Computed values

- non-crystalline HfO2 with 6.7 surface OH groups per square nanometer, reaction O-H* + HfCp(NMe2)3 → O-Hf(C5H5)(NMe2)2* + HNMe2 (HfCp(NMe2)3 = (cyclopentadienyl)tris(dimethylamido)hafnium) at a full inhibitor layer of 1,2,4-triazole (bound by triazole + OH* → C2H2N3* + H2O; 4.2 per nm²), cell footprint 1.19 nm², gas pressure set to 10 Pa: transition-state theory on HSE06-D3(BJ)//r2SCAN+rVV10 (remark: not checked against measurements; a surface atom is drawn up, over an unknown barrier; from a constrained structure, not a true saddle; one patch of a glass that a learned potential made; with estimated vibrations) lg(k/s⁻¹) for the reaction starting from the adsorbed state, 250 °C -11.5
- bare Ru(0001), reaction [C4H9Si]H* + HfCl4 → [C4H9Si]HfCl3* + HCl at a full inhibitor layer of butylsilane (bound by SiH3(nBu) → SiC4H10* + H2; 6.3 per nm²), less one molecule per cell,, 1.57 nm² cell, gas at 10 Pa: transition-state theory on optB88-vdW//r2SCAN+rVV10 (remark: not checked against measurements; from a constrained structure, not a true saddle; the reference layer relaxed to a lower form; the top may be a constrained point on the way into the layer; with estimated vibrations) lg(k/s⁻¹) for the reaction starting from the adsorbed state, 250 °C -17.1
- bare Cu(111), reaction Ru(EtCp)2 → Ru(EtCp)* + EtCp* (Ru(EtCp)2 = bis(ethylcyclopentadienyl)ruthenium) at a full inhibitor layer of butyltrihydroxysilane (bound by Si(nBu)(OH)3 → SiC4H11O3* + ½ H2; 5.4 per nm²), 1.48 nm² cell, gas at 10 Pa: transition-state theory on rev-vdW-DF2//r2SCAN+rVV10 (remark: not checked against measurements; a surface atom is drawn up, over an unknown barrier; from a constrained structure, not a true saddle; the reference layer relaxed to a lower form; with estimated vibrations) lg(k/s⁻¹) for the reaction starting from the adsorbed state, 250 °C -29.2
- bare tungsten(110), reaction Mo(PhEt)2 → C16H19Mo* + H* (by C-H scission; Mo(PhEt)2 = bis(ethylbenzene)molybdenum) at a full inhibitor layer of aniline (bound by aniline → C6H6N* + ½ H2; 2.7 per nm²), less one molecule per cell,, cell footprint 1.48 nm², gas pressure set to 10 Pa: transition-state theory on optB88-vdW//r2SCAN+rVV10 (remark: not checked against measurements; crowded by its periodic images; with estimated vibrations) lg(k/s⁻¹) for the reaction starting from the adsorbed state, 250 °C 9.4